Relaxed structures from a DFT study of interstitial O near the interface of amorphous Al2O3 on amorphous In3GaZn2O8

They can include metastable forms and reference structures, such as a clean host or a free molecule. Learned potentials proposed many of the starting structures, and made any amorphous part.

A periodic cell (Al104Ga20In60O317Zn40, charge -2), relaxed in HSE06:
541
Lattice="11 11 0 -11 11 0 0 0 26.1985" pbc="T T T"
O -3.47 9.459 0.238
O 0.324 10.062 0.193
O 0.346 21.079 0.21
O 7.522 9.459 0.259
In -2.695 14.525 0.302
In -2.753 3.515 0.395
O -5.456 7.184 0.633
O 5.542 7.167 0.601
In 2.578 14.763 0.634
In 2.587 3.749 0.658
Zn 3.566 11.349 0.74
Zn -4.087 11.213 0.814
Zn 6.874 11.214 0.776
Zn -7.411 11.342 0.769
O -1.752 5.158 1.033
Ga -5.253 5.301 1.049
O -1.761 16.173 1.044
Ga -5.246 16.282 1.041
In 3.472 7.46 1.084
O 1.315 7.713 1.123
In -1.618 9.083 1.068
O -5.021 14.192 1.129
O 5.981 14.194 1.132
In 3.465 18.465 1.083
O 1.309 18.711 1.134
In -1.64 20.085 1.111
O 3.878 5.217 1.417
In 0.105 6.012 1.41
O 3.874 16.222 1.411
In 0.1 17.007 1.399
Zn 0.063 2.408 1.617
Zn 0.05 13.421 1.574
O -1.809 2.255 1.716
O -7.726 9.674 1.747
O 3.272 9.681 1.731
O -1.826 13.272 1.69
Zn 1.333 9.706 1.935
O -7.69 13.027 1.929
O 3.301 13.034 1.907
Zn -9.666 9.698 1.953
O 1.045 14.98 2.249
O 1.063 3.966 2.269
O -1.52 7.482 2.4
O -5.132 11.126 2.446
O 5.861 11.119 2.439
O -1.553 18.485 2.439
O -2.134 10.481 2.583
O 8.878 10.485 2.619
O -10.12 11.795 2.588
O 0.86 11.8 2.555
Zn -2.515 5.709 2.739
Zn -2.53 16.697 2.741
O -4.458 5.664 2.76
In -5.618 13.132 2.778
In 5.366 13.12 2.771
O -4.477 16.66 2.766
O -7.097 7.269 3.141
O 3.912 7.273 3.135
Zn 4.167 5.173 3.423
Zn 4.14 16.172 3.416
Ga -0.66 11.079 3.494
Ga 10.36 11.074 3.519
Ga -8.629 12.527 3.495
Ga 2.353 12.524 3.459
Zn -2.117 13.692 3.529
Zn -2.11 2.681 3.557
O 0.594 6.491 3.602
In -6.736 9.427 3.586
O 0.27 9.436 3.634
In 4.278 9.437 3.564
O 0.576 17.494 3.611
O 0.276 20.428 3.658
O -1.538 4.469 4.03
O -3.829 12.948 3.971
O 7.168 12.94 3.957
O -1.554 15.472 4.044
Ga -0.778 7.721 4.115
Ga -0.792 18.716 4.14
O -4.856 8.924 4.202
O 6.154 8.915 4.18
In -3.725 10.689 4.18
In 7.28 10.683 4.181
O -6.243 14.499 4.19
O 4.755 14.505 4.175
In 0.682 4.427 4.308
Zn 2.338 7.091 4.304
O -7.464 11.325 4.311
O 3.515 11.326 4.29
In 0.658 15.428 4.299
Zn 2.32 18.09 4.303
O -0.963 1.445 4.641
In -4.536 6.898 4.598
In 6.468 6.898 4.606
O -0.988 12.443 4.624
O 2.705 5.258 4.84
O 2.684 16.251 4.825
O 1.791 2.568 4.903
O 1.773 13.57 4.86
O -2.434 7.131 5.002
O -2.441 18.128 5.045
O 2.975 8.682 5.245
O -8.051 8.681 5.251
Zn 1.214 9.47 5.383
Zn 1.195 20.473 5.424
O -2.184 10.146 5.638
In -4.674 13.875 5.643
In 6.329 13.869 5.622
O -4.113 4.978 5.685
O 8.815 10.141 5.664
O -4.117 15.982 5.7
O -0.135 8.079 5.888
O -0.15 19.082 5.917
O 6.352 11.448 6.004
O -4.618 11.491 6.028
Zn 4.343 11.475 6.046
In -2.009 4.936 6.071
Zn -6.642 11.491 6.063
In -2.013 15.939 6.094
In 3.127 14.862 6.212
In 3.134 3.887 6.251
O 0.146 4.854 6.274
O -5.812 6.927 6.269
O 5.218 6.944 6.294
O 0.139 15.856 6.279
In -1.859 12.022 6.524
In 9.199 12.011 6.535
Zn 1.165 12.571 6.492
Zn 1.185 1.597 6.564
O -6.474 13.379 6.622
O 4.533 13.368 6.587
O -2.877 2.909 6.76
O -2.893 13.934 6.808
In -2.09 8.381 6.875
O 1.154 10.643 6.868
O -9.887 10.653 6.906
In -2.1 19.373 6.902
Zn 0.394 6.563 7.069
In -7.089 8.237 7.139
Zn 0.393 17.559 7.088
In 3.918 8.231 7.152
Zn -5.125 5.452 7.311
Zn -5.093 16.471 7.343
O -0.403 13.094 7.414
O -0.393 2.105 7.485
O -1.64 6.366 7.641
O -6.656 10.265 7.607
O 4.333 10.269 7.62
O 2.152 13.769 7.728
O -1.631 17.372 7.678
O 2.147 2.828 7.788
O 1.825 7.731 7.865
O 1.801 18.742 7.882
O -3.805 8.724 8.001
In -4.526 10.75 8.039
In 6.481 10.72 8.017
O 4.208 4.707 8.085
O 7.22 8.713 8.078
O 4.179 15.689 8.057
Ga 0.94 9.436 8.209
Ga 0.929 20.441 8.255
O -2.6 11.546 8.477
O 8.407 11.53 8.456
O -0.787 9.021 8.735
In -6.966 13.512 8.719
In 4.029 13.495 8.676
O -0.801 20.072 8.843
O -4.165 4.793 8.913
O 5.985 12.679 8.897
In 7.801 13.75 8.866
In -3.193 13.79 8.925
O -5.013 12.712 8.96
O -4.142 15.825 8.961
In 0.363 13.941 9.083
In 0.37 2.983 9.157
O -6.609 8.004 9.232
Zn -2.365 5.577 9.265
O 4.423 8.008 9.255
Zn -2.326 16.594 9.323
O -1.573 3.821 9.763
Zn 2.258 7.495 9.833
O 1.846 9.614 9.812
O -1.51 14.839 9.802
Zn 2.262 18.484 9.845
In -4.44 8.141 9.906
O -9.16 9.601 9.853
In -7.027 10.059 9.877
In 3.974 10.072 9.856
In 6.598 8.157 10.011
O -7.699 12.012 9.958
O 3.3 12.048 10.016
In 4.814 16.182 10.038
In 4.824 5.223 10.062
O -4.915 10.173 10.183
O 6.08 10.204 10.201
O -0.076 1.243 10.303
Ga -0.859 8.054 10.344
In 9.281 11.075 10.282
In -1.792 11.158 10.348
O -0.084 12.224 10.254
O 1.761 3.777 10.448
O -2.501 7.182 10.42
O 1.783 14.652 10.373
Ga -0.822 19.034 10.433
O -2.472 18.17 10.519
O 4.637 14.226 10.649
O 0.516 6.919 10.669
Zn -9.426 11.404 10.688
Zn 1.533 11.367 10.696
O -6.413 14.268 10.709
O 0.535 17.852 10.678
Zn 5.968 12.597 10.908
O 7.974 12.681 10.931
Zn -5.045 12.631 10.964
O -3.026 12.778 10.957
O 3.197 17.265 11.04
O 3.194 6.309 11.051
O -5.006 6.483 11.13
O 6.018 6.474 11.208
O -1.179 9.514 11.524
Ga 3.025 13.675 11.519
Ga -8.027 13.835 11.599
O -1.084 20.508 11.604
In 1.427 16.18 11.802
In 1.39 5.345 11.905
In -1.85 3.028 11.957
O -7.366 9.463 12.028
O 3.666 9.512 11.994
In -1.716 14.026 12.05
Zn -3.165 6.456 12.18
In -6.536 7.434 12.3
In 4.471 7.469 12.296
O 2.089 12.277 12.322
O -8.925 12.381 12.296
Zn -3.074 17.361 12.31
O -0.239 4.087 12.512
O -5.846 12.203 12.647
O -3.109 4.601 12.689
O -4.805 8.549 12.674
O 6.168 8.626 12.679
O 5.249 12.261 12.663
O 2.931 15.039 12.736
O -0.088 15.109 12.738
Zn -5.643 10.305 12.843
Zn 5.413 10.377 12.781
O -2.973 15.533 12.806
O 2.924 4.165 12.862
O -0.942 12.355 13.232
O -1 1.48 13.311
Ga -1.102 9.011 13.336
Ga -1.059 19.945 13.424
O -2.342 7.628 13.523
O -2.416 18.717 13.547
Ga 0.83 1.428 13.602
Ga 0.862 12.424 13.646
O 0.585 8.355 13.743
In -8.661 9.251 13.69
In 2.432 9.4 13.654
O 0.544 19.118 13.841
O 3.395 7.498 13.999
O 3.437 18.48 14.03
O 0.913 5.669 14.069
Al -0.02 4.22 14.245
Ga -5.207 12.995 14.153
Ga 5.792 13.024 14.225
O -3.403 13.195 14.169
Al -3.75 4.219 14.271
O 5.492 14.874 14.255
Zn 3.87 4.471 14.41
O 7.619 13.46 14.432
O -5.302 14.845 14.381
Zn 3.566 15.478 14.427
O -9.714 10.881 14.488
Al -3.401 15.032 14.464
In -3.928 8.532 14.585
In 7.064 8.64 14.591
O 1.349 10.899 14.561
Al -0.023 15.237 14.551
O 0.976 2.862 14.741
O -4.762 10.43 14.659
O 6.28 10.569 14.667
O -1.586 10.001 14.83
O 1.499 16.286 14.754
O -0.874 16.772 14.786
O 9.44 10.028 14.861
O 0.818 13.686 14.935
Al 0.721 7.094 14.994
In 9.116 12.167 15.211
In -1.828 12.269 15.225
Al 0.527 17.864 15.195
O -1.411 4.442 15.319
O -3.737 5.634 15.4
O -1.705 14.524 15.403
O -3.615 16.618 15.437
O -7.942 9.412 15.706
O 3.084 9.356 15.711
Al 3.65 7.622 15.848
O 4.072 5.784 15.922
O -0.834 7.271 15.87
Al -7.432 7.639 15.899
O -5.376 7.676 15.941
O 5.625 7.68 15.904
O -5.777 12.566 15.918
O 3.993 16.804 15.948
Al -2.055 5.974 16.013
O 5.22 12.605 15.967
Al -1.981 17.172 16.08
O 1.927 6.894 16.237
Al -9.191 10.56 16.215
O 3.038 3.551 16.274
Al -1.262 9.001 16.288
Al 1.843 10.497 16.255
Al -4.868 11.072 16.267
Al 6.127 11.109 16.322
O 2.972 14.516 16.317
Al -5.305 5.866 16.422
Al 5.816 5.851 16.368
O 1.856 18.066 16.392
O -0.811 18.517 16.357
Al -1.297 20.174 16.448
Al 1.252 2.654 16.515
Al 2.225 16.232 16.526
O -2.946 8.504 16.615
O 7.964 8.681 16.6
O -0.592 2.082 16.685
Al 2.407 5.209 16.706
O -3.193 11.458 16.737
Al 1.267 13.588 16.685
O 7.816 11.471 16.781
O -8.882 12.165 16.821
O 0.303 9.683 16.905
O 2.166 12.085 16.873
Al -6.43 13.892 16.932
O 0.703 4.342 17.039
Al 4.495 13.911 16.979
O 0.531 15.279 17.024
O 0.263 20.955 16.968
O -0.504 12.872 17.161
O -5.261 15.209 17.246
O 5.706 15.204 17.247
Al -1.215 3.665 17.262
Al -1.272 14.545 17.278
O -5.502 9.868 17.391
O 5.462 9.878 17.394
Al -4.49 8.286 17.484
Al 6.489 8.308 17.483
O -2.115 5.242 17.631
O -2.103 16.176 17.57
O 8.044 13.948 17.773
O 3.878 7.75 17.875
O -7.122 7.79 17.869
O -3.003 13.885 17.868
O -4.374 17.467 17.939
O -4.402 6.428 17.969
Al -3.755 4.497 18.109
Al -3.72 15.474 18.106
O 2.583 10.219 18.234
O -8.399 10.313 18.233
Al -6.92 9.438 18.336
Al -3.113 12.224 18.326
Al 7.909 12.306 18.332
O 2.452 16.315 18.335
Al 4.08 9.403 18.355
O -6.779 13.067 18.433
O 2.557 5.318 18.462
O 4.216 13.049 18.472
Al 0.823 9.607 18.636
Al 2.565 12.12 18.697
Al -8.424 12.164 18.669
O 1.483 13.596 18.702
Al 0.825 20.688 18.651
O 1.441 2.584 18.76
Al 2.621 17.973 18.817
Al 2.704 6.979 18.946
Al 1.081 4.395 19.038
Al 1.045 15.388 19.012
O -0.783 3.533 19.114
O 1.317 8.006 19.168
O -4.213 8.566 19.247
O 6.775 8.586 19.245
O -4.557 11.612 19.169
O 6.473 11.66 19.163
Al -0.176 12.83 19.21
O -0.799 14.539 19.163
O 1.299 19.076 19.152
O -0.89 20.163 19.224
O -0.864 9.101 19.251
O 0.032 5.786 19.439
O -1.748 11.863 19.374
O 9.31 11.948 19.355
Al -0.119 1.894 19.488
O 0.763 11.215 19.457
O 0.044 16.806 19.472
O -10.241 11.244 19.568
Al -3.816 6.836 19.69
Al -3.807 17.851 19.668
O -3.542 4.772 19.871
Al -1.587 5.067 19.885
Al -0.361 7.46 19.898
Al -5.931 12.586 19.939
O -3.548 15.805 19.86
Al -1.569 16.073 19.887
Al -0.364 18.498 19.857
O -2.103 6.837 20.034
Al 5.064 12.588 19.97
O -2.096 17.855 19.98
O -6.491 9.424 20.138
O 4.508 9.403 20.147
Al -1.561 10.354 20.243
Al 9.462 10.414 20.242
Al -4.65 10.026 20.284
Al 6.358 10.049 20.275
O -7.642 11.941 20.381
O 3.329 11.906 20.392
O 3.386 17.81 20.448
O 3.418 6.821 20.55
O 1.829 15.315 20.825
O 1.818 4.343 20.887
O -5.104 6.435 20.87
O 5.917 6.458 20.874
O -5.12 13.903 20.936
O 5.884 13.879 20.977
O -3.058 10.197 21.072
O 7.951 10.259 21.052
O 0.433 12.92 21.133
O 0.423 1.948 21.248
Al -6.243 7.801 21.234
Al 4.807 7.825 21.288
Al 0.91 11.235 21.329
Al -4.876 15.706 21.288
Al 6.101 15.682 21.312
Al -10.08 11.234 21.438
O -5.437 11.431 21.4
O 5.544 11.416 21.38
O 2.04 9.874 21.537
Al -7.23 10.545 21.458
Al 3.758 10.523 21.471
Al 2.894 16.526 21.547
O -1.192 4.662 21.59
Al 2.918 5.528 21.626
O 0.121 7.461 21.613
O -8.937 9.888 21.559
O -1.249 15.693 21.613
O 0.095 18.521 21.584
O -0.601 10.419 21.693
O 10.379 10.457 21.729
O -4.903 8.82 21.967
O 6.134 8.851 21.974
Al 1.32 14.107 21.992
Al 1.347 3.133 22.07
O 4.333 4.611 22.212
Al -4.557 12.78 22.249
O 4.312 15.622 22.19
Al 6.479 12.729 22.302
Al 1.648 19.182 22.348
Al 1.671 8.182 22.366
Al 0.075 5.778 22.48
Al 0.053 16.81 22.455
O -7.43 8.25 22.556
O 3.587 8.305 22.576
Al -3.479 9.538 22.637
Al 7.526 9.633 22.638
O -2.884 13.249 22.713
O 8.139 13.331 22.691
O 1.83 17.327 22.709
O -3.852 4.883 22.828
O 1.852 6.327 22.781
O -3.853 15.843 22.819
Al -2.227 15.037 22.933
Al -2.198 4.144 22.96
O -8.269 13.439 23.002
O 2.706 13.431 22.974
O 0.602 4.068 23.32
O -7.049 10.934 23.278
O 3.93 10.946 23.282
O 0.599 15.056 23.254
O -2.033 8.895 23.427
Al -0.548 10.017 23.385
O 0.933 11.431 23.439
O -10.024 11.451 23.433
Al -0.581 21.037 23.418
O 8.935 8.963 23.471
Al -6.888 14.424 23.509
Al 4.082 14.425 23.483
O -3.977 11.02 23.619
O 6.987 11.124 23.555
O -1.231 5.897 23.728
O -5.451 13.392 23.678
O 5.539 13.419 23.678
O 0.722 8.811 23.846
Al 2.574 11.878 23.842
O -1.121 17.009 23.759
Al -8.385 11.875 23.861
O 0.701 19.832 23.853
O -6.047 6.432 24.14
O 4.995 6.47 24.078
Al -4.494 5.77 24.235
Al -6.923 7.894 24.186
Al 4.106 7.922 24.198
Al -2.646 12.274 24.209
Al -4.464 16.771 24.222
Al -5.635 10.788 24.336
Al 5.366 10.823 24.317
Al 8.522 12.542 24.253
Al -1.79 7.392 24.387
Al -1.774 18.442 24.401
O -1.678 3.38 24.596
O -1.238 11.274 24.554
O 9.801 11.35 24.565
O -1.686 14.508 24.581
O -3.492 7.138 24.812
O -5.686 9.091 24.81
O 5.339 9.122 24.808
O -3.47 18.133 24.819
Al 0.056 14.873 24.894
Al 0.06 3.835 24.956
O 2.785 8.045 25.341
Al 0.47 11.61 25.323
O -7.011 14.393 25.294
O 3.975 14.402 25.279
O 2.765 19.047 25.339
Al 0.509 0.604 25.351
O -8.667 11.627 25.539
O 2.299 11.641 25.529
O -4.414 4.64 25.595
Al 0.978 8.411 25.605
O -3.569 12.779 25.636
O 7.428 12.806 25.637
Al -5.337 13.58 25.591
Al 5.651 13.597 25.573
O -4.421 15.629 25.578
Al 0.966 19.426 25.615
O -0.781 7.771 25.776
Al -4.509 8.212 25.804
Al 6.503 8.211 25.796
O -5.836 11.753 25.819
O 5.157 11.769 25.814
O 0.375 13.331 25.809
O -0.798 18.824 25.817
O 0.43 2.321 25.856
O 1.015 15.928 25.949
O 1.011 4.923 25.974
